Computed values

r²SCAN run on RbSrBiBr6 (space group P312) finished: theoretical smallest direct gap = 4.023 eV
DD-r²SCANH run on orthorhombic Zn2Mg2S3Te (space group #38), at 1 GPa finished: theoretical smallest direct gap = 2.679 eV
HISS+SOC run on trigonal As5P3 (space group #156) (remark: doubtful) finished: theoretical smallest direct gap = 1.266 eV
PBEsol+D3(BJ) run on tetragonal KMg4SbBi2 (space group #123) finished: theoretical smallest direct gap = 0.460 eV
mBJ run on hexagonal Sr3BPO3 (space group #194) finished: theoretical smallest direct gap = 3.542 eV
GW (G0W0@r²SCAN) run on Rb2La2SSe3 (space group P3m1) finished: theoretical smallest direct gap = 3.971 eV
TASK run on tetragonal Al2GaInN4 (space group #111), biaxial ε∥ = +1.6%, (110) plane finished: theoretical smallest direct gap = 2.796 eV
HISS run on orthorhombic GaInNa2H4 (space group #38) finished: theoretical smallest direct gap = 1.724 eV